Computed values

Task: estimate the DFT-HSE06 result for a substitutional Cu impurity (Cu_Ge) in Ge (at the measured lattice, charge -1, spin 1, about C3v symmetry, nucleus: Ge with 4 Ge at 2.44 to 2.45 Å, 3.96 Å from the atom with the most spin, mean of 3 alike) (remark: the ground state is unsure; probably depends on the cell's size; sensitive to the k-mesh; the isotropic part lacks core polarization).
Answer: isotropic ⁷³Ge hyperfine constant -2.00 MHz and ⁷³Ge anisotropic hf coupling A_aniso (A∥ = A_iso + 2A_aniso) -0.56 MHz